Calculated properties

## hydrogen-passivated Ge(100)-2×1 surface with one hydrogen atom on each dimer atom, etch step (*Ge)2(*GeH)GeF + HF(g) + NH3(g) → (*Ge)2GeF2 + *GeH2 + NH3(g) (HF breaking the Ge-Ge dimer bond, with NH3 as the proton's relay), 1.28 nm² cell
HSE06-D3(BJ)//r2SCAN+rVV10 results
remark: r2SCAN+rVV10 missed its lab check on barriers
activation energy from the adsorbed state: 0.90 eV
overall energy barrier (largest increase from any state to a subsequent one, including desorption): 0.90 eV